According to HSE06 on r2SCAN geometries, the (110) APB with an in-plane rigid-body translation in cadmium telluride (CdTe) [F4̄3m, cubic] (laterally translated relative to the ideal structure, repeat distance of 30 Å) (remark: not checked against measurements) has a calculated E_g without the fault of 1.512 eV.
At the HSE06 on r2SCAN geometries level, the coherent twin boundary on (111) in AlAs [F-43m] (a rotation twin, under 3% compressive strain along the plane's normal, counting the work against that constant stress, repeated every 35 Å) (remark: not checked against measurements) shows a calculated E_g without the fault of 1.830 eV.
At the HSE06 on r2SCAN geometries level, the embedded four-layer slab with hexagonal stacking on (111) in zinc sulfide (ZnS) [F4̄3m, cubic] (both interfaces combined, period 50 Å) (remark: not checked against measurements) shows a calculated E_g without the fault of 3.376 eV.
At the HSE06 on r2SCAN geometries level, the coherent twin boundary on (111) in InAs [F-43m] (a rotation twin, under 3% compressive strain along the plane's normal, counting the work against that constant stress, repeated every 34 Å) (remark: not checked against measurements) shows a calculated E_g without the fault of 0.388 eV.